Calculated properties

We ran r²SCAN+rVV10 shifted to the HSE06 gap on KGeSb (R3m) and found that its calculated absorption edge offset above E$_{g}$ is 0.59 eV, its photon energy hν at the 10 per micron onset of direct absorption is 1.97 eV, its α$_{direct}$ at λ = 589 nm is 18 per μm and its theoretical maximum power conversion efficiency of a 0.5 μm thick solar cell from direct absorption is 20.1 %. We ran r²SCAN+rVV10 shifted to the HSE06 gap on AuIn5Se8 (C2) and found that its calculated absorption edge offset above E$_{g}$ is 0.14 eV, its photon energy hν at the 10 per micron onset of direct absorption is 2.32 eV, its α$_{direct}$ at λ = 589 nm is 5.9 per μm and its theoretical maximum power conversion efficiency of a 0.5 μm thick solar cell from direct absorption is 21.3 %. We ran r²SCAN+rVV10 shifted to the HSE06 gap on CdIBr2 (P-1) and found that its calculated absorption edge offset above E$_{g}$ is 0.04 eV, its photon energy hν at the 10 per micron onset of direct absorption is 4.62 eV, its α$_{direct}$ at λ = 589 nm is 1.5 per μm and its theoretical maximum power conversion efficiency of a 0.5 μm thick solar cell from direct absorption is 21.8 %. When Na4ErY3Se8 (R-3m) is calculated with r²SCAN+rVV10 shifted to the HSE06 gap (remark: 4f levels left out), the calculated absorption edge offset above E$_{g}$ is 0.97 eV, the photon energy hν at the 10 per micron onset of direct absorption is 3.70 eV, the α$_{direct}$ at λ = 589 nm is 0.00 per μm and the theoretical maximum power conversion efficiency of a 0.5 μm thick solar cell from direct absorption is 0.6 %.